DFT results

crystal	space group	method	remark	heat of formation [eV per atom]
Pd2Cu2Sn	C2/m	HSE06	doubtful: it includes the strain energy of another functional's geometry	-0.39
orthorhombic Cs<sub>2</sub>KMoBr<sub>3</sub>Cl<sub>3</sub>	Fmm2	LDA	doubtful: it includes the strain energy of another functional's geometry	-1.60